Calculated properties

crystal & symmetry & case & method & result & measured \\
\hline
OP$_{2}$Zr$_{6}$ & C2/m & - & r2SCAN & bulk modulus 147 GPa & - \\
Ca3TaO6 & R-3 & (14-50) surface & r2SCAN & surface energy 0.68 J/m² & - \\
barite-type barium manganate(VI) & - & - & r2SCAN+rVV10 & energy of formation -2.26 eV per atom & formation enthalpy -282 kcal/mol \\
Ag$_{16}$Hg$_{8}$S$_{24}$Se$_{8}$Sn$_{7}$W & Cm & - & r2SCAN+rVV10 & energy of formation -0.27 eV per atom & - \\
Ge4Te3S & R3m & (11-20) surface & r2SCAN+rVV10 & surface energy 0.34 J/m² & - \\
GaPd$_{6}$Pt$_{3}$ & P2$_{1}$/m & - & r2SCAN & volume 14.9 Å³ per atom & - \\
(102) N$_{3}$Sc$_{2}$Ta surface & Pnma & - & r2SCAN & surface energy 1.77 J/m² & - \\
Ge$_{4}$Ni$_{6}$Y & P$\bar{6}$m2 & - & r2SCAN & energy of formation -0.47 eV per atom & - \\